Computed values

| crystal | space group | method | electron effective mass along [010] [m_0] | effective mass mn* for electrons 3° away from the a axis [m_0] | electron effective mass at 3° from c* [m_0] |
|---|---|---|---|---|---|
| CrV5O12 | C2 | r2SCAN+U | 1.1 | 1.2 | 6.2 |